Calculated properties

Formula  Symmetry  Case  Functional  Remark  Result  measured
tetragonal intermetallic Sc₂AuAg₃  P4mm  In-on-Ag substitution (next to 5 Ag and 5 Sc), on 1 of 12 sublattice sites  r2SCAN  -  mean density of states in a window of roughly ±0.4 eV centred on EF 0.321 states/eV per atom  -
hexagonal intermetallic Ag₂Al  P6̄2m  neutral Ag antisite on the Al site (site 1 of 2), 27-atom cell, Al-rich growth conditions  HSE06  doubtful: it includes the strain energy of another functional's geometry  ΔEf 0.07 eV  -
cubic holmium boride HoB₁₂(0 0 1) surface  Fm3̄m  film thickness 7.4 Å  PBEsol  -  surface formation energy 3.81 J/m^2  -
tetragonal lanthanum palladium zinc germanide LaPdZnGe₂  I4̄m2  neutral La antisite on the Pd site, calculated in a cell of 25 atoms  r2SCAN+SOC  doubtful: the average over energy may be far from the value at the Fermi level itself, and can even change the other way  mean density of states in a window of roughly ±0.4 eV centred on EF 0.319 states/eV per atom  -
tetragonal GeSe₂  I4̄2d  Co-on-Ge substitution, on 1 of 10 sublattice sites  r2SCAN+rVV10  -  calculated widest DOS gap near the Fermi level EF 0.301 eV; calculated E_gap (HOMO-LUMO) 0.106 eV  undoped GeSe2 (amorphous): optical gap = 2.1 eV (298 K)
monoclinic TiSTe  P2/m  I-on-Te substitution, on 1 of 8 sublattice sites  revTPSS  -  mean density of states in a window of roughly ±0.4 eV centred on EF 0.453 states/eV per atom  -
rhombohedral calcium yttrium sulfide Ca₅Y₃S₈  R3̄m  neutral Ca vacancy (site 2 of 3), supercell size: 32 atoms, reference: pure elements  HSE06  doubtful: it includes the strain energy of another functional's geometry  ΔEf 1.70 eV  -
hexagonal cobalt aluminum germanide CoAl₆Ge₂(101̄0) surface  P6̄2m  film thickness 5.7 Å  HSE06  doubtful: it includes the strain energy of another functional's geometry  surface formation energy 0.85 J/m^2  -